First-principles data

Task: estimate the CCSD(T)//ωB97X-D3(BJ) result for the PH₃⁺ + Mo⁻ ion-pair channel in gas-phase electron–Mo(PH₃) collisions (remark: not checked against measurements; a species has a lower, rearranged form).
Answer: minimum energy thermochemically required for the reaction at 0 K 9.25 eV

Task: estimate the CCSD(T)//ωB97X-D3(BJ) result for the gas-phase dissociative electron attachment e⁻ + SiBr(OMe) → Si(OMe)⁻ + Br (remark: not checked against measurements).
Answer: minimum energy thermochemically required for the reaction at 0 K 3.44 eV

Q: What does r²SCAN-D4//ωB97X-D3(BJ) give for the gas-phase dissociative ionization e⁻ + Ir(allyl)2 → Ir(allyl)⁺ + allyl + 2 e⁻ (remark: not checked against measurements)?
A: The minimum energy thermochemically required for the reaction at 0 K is 10.63 eV.

Q: What does CCSD(T)//ωB97X-D3(BJ) give for the gas-phase dissociative electron attachment e⁻ + CoCl3 → CoCl2⁻ + Cl (remark: not checked against measurements)?
A: The minimum energy thermochemically required for the reaction at 0 K is -0.66 eV.

Task: estimate the B2GP-PLYP-D3(BJ)//ωB97X-D3(BJ) result for the gas-phase dissociative ionization e⁻ + TaCl5(NCMe) → TaCl5 + MeCN⁺ + 2 e⁻ (NCMe: acetonitrile) (remark: not checked against measurements).
Answer: minimum energy thermochemically required for the reaction at 0 K 13.00 eV

Task: estimate the PBE0-D3(BJ)//ωB97X-D3(BJ) result for the gas-phase dissociative ionization e⁻ + EtCpH → EtCp + H⁺ + 2 e⁻ (parent molecule: 1-ethylcyclopentadiene).
Answer: minimum energy thermochemically required for the reaction at 0 K 16.91 eV

Task: estimate the ωB97M-V//ωB97X-D3(BJ) result for the gas-phase dissociative ionization e⁻ + Mo(PhEt)(CO) → Mo(PhEt)⁺ + CO + 2 e⁻ (PhEt: ethylbenzene) (remark: not checked against measurements).
Answer: minimum energy thermochemically required for the reaction at 0 K 7.61 eV

Q: What does r²SCAN-D4//ωB97X-D3(BJ) give for the gas-phase ion-pair formation e⁻ + Ta(NtBu)(OH)3 → Ta(OH)3⁺ + NtBu⁻ + e⁻ (remark: not checked against measurements)?
A: The minimum energy thermochemically required for the reaction at 0 K is 11.74 eV.

Q: What does B2GP-PLYP-D3(BJ)//ωB97X-D3(BJ) give for the gas-phase dissociative electron attachment e⁻ + CCl3I → CCl2I + Cl⁻ (remark: not checked against measurements)?
A: The minimum energy thermochemically required for the reaction at 0 K is -0.72 eV.

Task: estimate the r²SCAN-D4//ωB97X-D3(BJ) result for the gas-phase DEA reaction GaH₂I + e⁻ → GaHI + H⁻ (remark: not checked against measurements).
Answer: minimum energy thermochemically required for the reaction at 0 K 2.45 eV

Q: What does B2GP-PLYP-D3(BJ)//ωB97X-D3(BJ) give for the gas-phase dissociative electron attachment e⁻ + WMe5 → WMe4 + CH3⁻ (remark: not checked against measurements)?
A: The minimum energy thermochemically required for the reaction at 0 K is 1.82 eV.

Task: estimate the r²SCAN-D4//ωB97X-D3(BJ) result for the gas-phase ion-pair formation e⁻ + Ni(CO)(PMe3) → Ni(PMe3)⁻ (as loosely held pieces) + CO⁺ + e⁻ (remark: not checked against measurements; the double hybrid and the other functionals disagree).
Answer: minimum energy thermochemically required for the reaction at 0 K 16.70 eV

Q: What does ωB97M-V//ωB97X-D3(BJ) give for the gas-phase dissociative ionization e⁻ + AlH2(NEt2) → AlH2 + NEt2⁺ (rearranged) + 2 e⁻ (remark: not checked against measurements)?
A: The minimum energy thermochemically required for the reaction at 0 K is 9.15 eV.

Q: What does CCSD(T)//ωB97X-D3(BJ) give for the HfF(NH₂) + F⁺ + 2e⁻ channel in the electron ionization of gas-phase HfF₂(NH₂) (remark: not checked against measurements; the spin-orbit correction may lower a closed shell slightly too much)?
A: The minimum energy thermochemically required for the reaction at 0 K is 23.93 eV.

Q: What does B2GP-PLYP-D3(BJ)//ωB97X-D3(BJ) give for the gas-phase dissociative ionization e⁻ + InCl2(NMe2) → InCl(NMe2)⁺ (as loosely held pieces) + Cl + 2 e⁻ (remark: not checked against measurements)?
A: The minimum energy thermochemically required for the reaction at 0 K is 8.91 eV.

Q: What does r²SCAN-D4//ωB97X-D3(BJ) give for the gas-phase dissociative electron attachment e⁻ + Ti(NMe2)(OH) → Ti(OH)⁻ + NMe2 (remark: not checked against measurements)?
A: The minimum energy thermochemically required for the reaction at 0 K is 2.95 eV.